In2BSb3 in #119, Se incorporated on the Sb sublattice (Se_Sb) (next to 2 B), 1-in-15 replacement by DFT (LDA) (remark: doubtful: a missing or small moment may come from starting with too little spin, or none) -> density of states within about 0.4 eV of the Fermi level 0.169 states/eV per atom
Ti4TaRu3Al2 in #99, neutral Ti monovacancy (V_Ti) (site 4 of 4), 40-atom supercell by DFT-r2SCAN -> mean outward shift of the defect site's first shell of neighbours -0.075 Å, largest shift of a host atom 0.149 Å